DFT results

[HSE06 on r²SCAN+rVV10 geometries] bilayer of BiTeI (Te-Bi-I from the bottom) on BiTeI (I-Bi-Te from the bottom) in AcB AcB stacking, stacking listed bottom to top, anions in uppercase (remark: not checked against measurements): projected weight of the highest-energy valence band state on layer 1 from the bottom = 50 %, projected weight of the highest-energy valence band state on layer 2 from the bottom = 50 %, layer-projected weight of the conduction band minimum (CBM) on layer 1 from the bottom = 50 %, layer-projected weight of the conduction band minimum (CBM) on layer 2 from the bottom = 50 %